We ran RPBE//rev-vdW-DF2 on AlH(CH$_3$)$_2$ on the Al-terminated (100) surface of RuAl (remark: the same calculation in rev-vdW-DF2 missed its lab check on binding energies) and found that its harmonic free energy of adsorption at 10 Pa and 200 °C is 0.16 eV, its harmonic free energy of adsorption at 10 Pa and 300 °C is 0.45 eV and its harmonic free energy of adsorption at 10 Pa and 400 °C is 0.74 eV.
We ran scalar-relativistic MP2 on an isolated pair of neutral C and W atoms (lowest electronic state found, relative to the separate atoms) (remark: not checked against measurements; lacks spin-orbit coupling, which matters here) and found that its interaction energy at a separation of 1.4 Å is -2.298 eV and its interaction energy at a separation of 1.5 Å is -4.566 eV.
We ran r²SCAN+rVV10//rev-vdW-DF2 on the reaction Ir(EtCp)(cod)* → Ir(EtCp)* + cod* on Ir(111) precovered with 5.0 O per nm² (1.61 nm² cell, cod: 1,5-cyclooctadiene) (remark: the same calculation in rev-vdW-DF2 missed its lab check on clean surfaces' barriers; the barrier may be too high, as the path starts above the reactants' lowest state; DFT didn't follow the whole path) and found that its intrinsic activation energy of the surface step, from the adsorbed reactant is 1.65 eV.
When single Co atom on freestanding monolayer h-BN with a tetravacancy (one N and its three nearest neighbours missing) (where the atom settles on the sheet) is calculated with r²SCAN+rVV10, the Q$_B$(Co) is 1.20 e, the Co magnetic moment (Hirshfeld) is 1.74 Bohr magnetons, the net spin moment is 3 Bohr magnetons and the nearest-neighbor Co–N distance is 1.73 Å.
We ran r²SCAN+rVV10 on SiMe3(OEt) adsorbed on bare β-Mo2N(001) (0.69 intact molecules per nm²) (remark: this method missed its lab check; the surface is metastable, as it has a lower form) and found that its adsorbate binding energy E$_b$ (more negative = stronger binding) is -1.35 eV.
We ran rev-vdW-DF2 on r²SCAN+rVV10 geometries on one Kr atom in amorphous carbon-doped silicon oxide (SiCOH) with a methyl/Si molar ratio of one third (represented by Si$_{30}$C$_{10}$O$_{55}$H$_{30}$) (lowest-energy site in one cell, centered 2.62 Å from the nearest atom of the pristine glass, shortest contact Kr–H 2.92 Å) (remark: not checked against measurements; the glass is a bond-switching model) and found that its energy of solution from the gas phase (negative if energetically favourable) is -0.20 eV.
When Rb$_4$Au$_7$Sn$_2$ [R-3m] (r²SCAN geometry) is calculated with LAK + Boltzmann transport with a constant relaxation time (remark: the same calculation in r2SCAN missed its lab check on Hall coefficients for a constant mean free path), the weak-field ordinary Hall coefficient at 295 K with the magnetic field along the a axis is -4.97 ×10⁻¹⁰ m³/C, the low-field ordinary Hall coefficient R$_H$ at 295 K for B ∥ c is -26.6 ×10⁻¹⁰ m³/C and the direction-averaged initial slope dρ_H/dB of the ordinary Hall resistivity at 295 K (negative if electron-like) is -12.2 ×10⁻¹⁰ m³/C.
We ran r²SCAN+rVV10 on a freestanding HfO$_2$ membrane with (110) faces and 8 cation layers, derived from the cubic Fm-3m polymorph (with 3 adsorbed H$_2$O per face in a 36 Å² surface unit cell) (remark: not checked against measurements; the film left that phase as it relaxed, and what it became depends on the search; some molecules are loosely bound and turn easily; sensitive to the arrangement of H; the k-mesh can miss a band edge) and found that its depth of the valence band maximum below the higher of the two surface vacuum levels is 7.25 eV, its ionization energy of the surface with the lower vacuum level is 5.82 eV, its EA (higher-vacuum-level surface) is 2.18 eV, its electron affinity E$_{ea}$ of the termination with the lower vacuum energy is 0.75 eV and its calculated electronic band gap (counting any surface states) is 5.07 eV.
We ran B3LYP-D4/C-PCM with no outer waters on the [WO$_3$(C$_6$H$_4$O$_2$)(H$_2$O)]²⁻ dianion in the aqueous phase (distorted octahedral, singlet, ligand bound by 2 phenolic O; ligand, in any protonation state: catecholate) and found that its harmonic wavenumber of the highest-frequency mode is 3834 cm⁻¹.
When wurtzite Al$_{0.75}$Sc$_{0.25}$N in which Zn replaces 12.5% of the cations and 4.17% of the N sites are left vacant for charge compensation (zero external stress, random alloy modelled by one Al$_{30}$Sc$_{12}$Zn$_6$N$_{46}$ SQS) is calculated with r²SCAN (remark: not checked against measurements), the a is 3.261 Å and the c-axis lattice parameter is 5.015 Å.
When a single gas-phase pair of neutral Ru and Pb atoms (energetically most favorable electronic state identified) is calculated with scalar-relativistic r²SCAN, the energy of the next electron configuration found above the lowest at 1.3 Å separation is 0.15 eV, the energy of the next electron configuration found above the lowest at 1.4 Å separation is 0.62 eV, the energy of the next electron configuration found above the lowest at 1.5 Å separation is 0.47 eV, the energy of the next electron configuration found above the lowest at 1.6 Å separation is 0.23 eV, the energy of the next electron configuration found above the lowest at 1.8 Å separation is 0.54 eV and the energy of the next electron configuration found above the lowest at 2 Å separation is 0.35 eV.
We ran r²SCAN+rVV10 with HSE06 band edges on Mn on In's site in zinc-blende InAs [F-43m] (remark: this method missed its lab check) and found that its most positive stable charge state is 0.00 e and its lowest stable charge state is -1 e.
When a pair made of a missing aluminum atom and a missing oxygen atom in rhombohedral LaAlO$_3$ (charge-state-specific ground-state geometry) is calculated with HSE (remark: not checked against measurements), the triple acceptor level (2-/3-) above E$_v$ is 4.70 eV.
When the Σ19 (532)[-111] symmetric tilt grain boundary in bcc Ta is calculated with r²SCAN (remark: not checked against measurements; may depend on the cell's size), the separation energy is 4.70 J/m2.
We ran LAK on single missing O atom in a stack of amorphous Ta$_2$O$_5$ between two TiN(001) electrodes with 5.2 further O atoms per nm² (within the amorphous Ta$_2$O$_5$ layer, d = 8.4 Å from the electrode's outermost plane, interface 2, 3 Ta neighbours, 8.6×10¹³ cm^-2) (remark: one site in one model; includes a wider rearrangement of the stack; a lone defect's would differ; not checked against measurements) and found that its E$_f$(E$_F$,electrode) relative to molecular O$_2$ is 3.16 eV, its energy to scavenge this O into the electrode by exchange with an inner N, which moves towards or into the interface (ΔE < 0 favourable) is 3.50 eV, its O scavenging energy with this site's O substituting at an already empty N site in the electrode (negative = energy gain) is -1.44 eV and its O transfer energy from this site to the nearer interface (negative = favourable) is -0.22 eV.
As measured, TlCu2S2 (I4/mmm) has a = 3.777, c = 13.379 Å. When TlCu$_2$S$_2$ [I4/mmm] is calculated with r²SCAN, the lattice constant a is 3.763 Å and the c-axis lattice parameter is 13.601 Å.
We ran HSE06 ΔSCF on r²SCAN geometries on a Ga atom (neighbours O at 1.89, 1.89 and 1.90 Å; H at 1.57 Å; nearest metal Zn at 2.97 Å; 1.57 Å from the defect) at an O vacancy holding two H (charge +2; as one H on metal and a hydroxyl; the missing O was bonded to 3 In and 1 Ga; nearest metals Ga at 1.8 Å, In at 2.3 Å, In at 2.5 Å, In at 2.5 Å and Ga at 3.6 Å) in amorphous oxide with a metal composition of In:Ga:Zn = 2:1:2 (remark: not checked against measurements; a learned potential made the glass; without the cell's charged background, about 0.2 eV higher per unit of positive charge) and found that its gallium 2p core-level binding energy minus its mean value in the film without defects is 0.33 eV.
When interstitial O in non-crystalline In-Zn oxide of metal ratio In:Zn = 1:2 (at a site where it rests at charge 0 as a peroxide ion, with O bonded to Zn at 1.97 Å, In at 2.09 Å, and O bonded to Zn at 2.06 Å, Zn at 2.12 Å, Zn at 2.18 Å, Fermi level at the conduction band minimum, against ½O2) is calculated with HSE06 (relaxed in HSE06) (remark: a learned potential made the glass; not checked against measurements, and a related check on crystals missed; one site in one model; a lower form of another sort isn't counted), the formation energy of the defect in the -1 charge state is 0.60 eV.
We ran ωB97M-V//ωB97X-D3(BJ) on gaseous MgCl(NH2) (name: amidochloromagnesium) (remark: not checked against measurements) and found that its first vertical ionization energy is 9.26 eV, its adiabatic ionization energy is 8.97 eV, its vertical first electron affinity is 0.08 eV, its adiabatic electron affinity EA_ad is 0.49 eV and its vertical photodetachment energy of the anion is 1.17 eV.
When the reaction [C5H7O2]* + Ru(EtCp)(dmpd) → dmpd* + [C5H7O2]Ru(EtCp)* (Ru(EtCp)(dmpd) = (2,4-dimethylpentadienyl)(ethylcyclopentadienyl)ruthenium) at a full inhibitor layer of acetylacetone (enol) (bound by Hacac → C5H7O2* + ½ H2; 3.4 per nm²) on clean TiN(100) surface (1.78 nm² of surface per supercell) is calculated with rev-vdW-DF2//r²SCAN+rVV10 (remark: not checked against measurements; from a constrained structure, not a true saddle; its electronic state is in doubt), the barrier height measured from the adsorbed state is 6.77 eV.
When fluorine substituting for oxygen in amorphous indium gallium oxide with In:Ga = 1:2 is calculated with DD-PBE0 (remark: a learned potential made the glass; not checked against measurements; some sites trap no further electrons; some of its traps are shallow in r2SCAN, and may ionise in a larger cell), the σ[ε(+1/-1)], site-to-site is 0.33 eV.
When splitting of chemisorbed AlH$_2$(CH$_3$O) into adsorbed AlH(CH$_3$O) and a hydrogen adatom on Al-terminated Al$_3$Ta(110) is calculated with RPBE//rev-vdW-DF2 (remark: this method puts whole depositions too far uphill), the reaction energy relative to isolated adsorbed species, without coadsorbate interactions is 0.65 eV.
When an O atom (neighbours Zn at 2.06 Å (which has 5 O), In at 2.09 Å (5 O), In at 2.12 Å (6 O), In at 2.46 Å (5 O)) in amorphous oxide with a metal composition of In:Ga:Zn = 5:1:3 (defect-free, melt-quenched sample 3, broadened by 1 eV, energy scale aligned to the experimental peak of ZnO) is calculated with LAK with a full core hole on r²SCAN geometries (remark: such values missed their lab check; a learned potential made the glass), the O K-edge absorption onset at a cross section of 0.25 Mb is 531.35 eV, the center of mass of the O K-edge XAS spectrum between 528 and 548 eV is 538.16 eV, the energy of the 1st of 2 peaks in the oxygen K-edge X-ray absorption spectrum is 533.2 eV and the hν at the 2nd of 2 O K-edge absorption maxima is 537.7 eV.
We ran r²SCAN with HSE06 band edges on molybdenum incorporated on the hafnium sublattice in hafnon (HfSiO$_4$) (remark: less sure for a partly filled d or f shell; an unsure finite-size correction; the carriers may be the host's own; a charge may not be stable; the host's gap may be too narrow) and found that its transition level (1-/4-) above E$_v$ is 6.58 eV and its transition level (1-/4-) below E$_c$ is 0.67 eV.